Simulation summary

When orthorhombic Cu1 Ni1 in Pmma, no. 51 is calculated with DFT (r2SCAN), the shear elastic modulus is 66.7 GPa, the E is 179 GPa, the Poisson's coefficient ν is 0.34, the density is 9.28 g cm⁻³, the bulk modulus of elasticity is 187 GPa and the Ranganathan–Ostoja-Starzewski anisotropy index is 0.33. In experiments on Cu0.5Ni0.5 (alloy, Fm-3m), the Young's modulus is 200 GPa (film, homogeneous annealed foil, (111) texture, in-plane, microtensile test). When monoclinic Fe1 P1 Se1 in P21/c, no. 14 is calculated with DFT (r2SCAN), the C44 is 122 GPa, the C55 is 102 GPa, the C66 is 131 GPa, the C15 is 11.3 GPa, the C25 is -11.6 GPa and the C35 is -37.9 GPa.